Calculated properties

r²SCAN on r²SCAN+rVV10 geometries gives a surface Ru atom (bonded to 9 Ru, and to N of the adsorbate; 1.2 Å below the adsorbate-free surface's top heavy atom) beside the adsorbed product of the step NH3 → NH2* + H* (NH3 dissociates at a bond to H) on O-precovered Ru(0001) (0.25 ML, hcp sites, 2×2) (at a coverage of 0.99/nm²) (remark: the product may have lower forms) a Bader charge of Ru (ground state) of 0.18 e and a Bader charge of Ru (with the core hole, counting its charge) of -0.14 e.